Simulation summary

formula & system & functional & remark & result \\
\hline
reaction Ru(dmbd)(CO)3* → Ru(CH3C(CH2)C(CH2)CH2)(CO)3* + H* on Ru(10-15) & dmbd: 2,3-dimethylbutadiene & RPBE//rev-vdW-DF2 & it probably has a faster way to split; only an estimate, as no saddle converged & activation energy (E$_{a}$) relative to the adsorbed reactant state 1.09 eV; energy of the activated complex relative to the reactant in the gas phase -0.30 eV \\
H scission step BHOC(CH$_{3}$)(CHC(CH$_{3}$)(O))* → BOC(CH$_{3}$)(CHC(CH$_{3}$)(O))* + H* on the (110) facet of Mo & - & RPBE//rev-vdW-DF2 & - & activation energy (E$_{a}$) relative to the adsorbed reactant state 0.31 eV \\
the reaction CH3NH* → CH3* + NH* on Al/Ni-terminated NiAl(110) & - & optB88-vdW//rev-vdW-DF2 & the same calculation in rev-vdW-DF2 missed its lab check & activation energy (E$_{a}$) relative to the adsorbed reactant state 1.65 eV \\
surface reaction CH$_{3}$OH* → CH$_{3}$O* + H* on the Si-terminated IrSi(011) surface (axes b < a < c) & - & optB88-vdW//rev-vdW-DF2 & the same calculation in rev-vdW-DF2 missed its lab check & activation energy (E$_{a}$) relative to the adsorbed reactant state 0.23 eV; energy of the activated complex relative to the reactant in the gas phase -0.72 eV \\
scission of surface-bound CC(O)CHC(C)O into surface-bound CHC(C)O and CCO on Rh(211) predosed with O to 5.6 atoms/nm² & surface cell area 1.07 nm² & optB88-vdW//rev-vdW-DF2 & the same calculation in rev-vdW-DF2 missed its lab check on clean surfaces' barriers; the layer rearranges into a higher form than its reference, and a lower one may exist; the search may have missed a lower arrangement of the layer & activation energy (E$_{a}$) relative to the adsorbed reactant state 0.87 eV; reverse activation energy relative to the separately adsorbed products 1.09 eV; coverage-induced shift of the transition-state energy from its clean-surface value, both relative to the gas phase 1.11 eV \\
the reaction H2* → 2 H* on Ir(111) precovered with 1.2 (MeCp) per nm² & 1.61 nm² cell & optB88-vdW//rev-vdW-DF2 & the same calculation in rev-vdW-DF2 missed its lab check on clean surfaces' barriers; a stray imaginary mode, so a lower structure may lie near; the saddle is mainly another motion than the bond's breaking & activation energy (E$_{a}$) relative to the adsorbed reactant state 0.16 eV; reverse activation energy relative to the separately adsorbed products 0.84 eV; energy of the activated complex relative to the reactant in the gas phase 0.06 eV \\
the reaction CH3CH2CH3* → CH3CH2CH2* + H* on Si/Ti-terminated C54-TiSi2(131) (axes a < b < c) & - & rev-vdW-DF2 & this method missed its lab check; the barrier may be too low, as DFT didn't follow the whole path & activation energy (E$_{a}$) relative to the adsorbed reactant state 0.85 eV; energy of the activated complex relative to the reactant in the gas phase 0.17 eV \\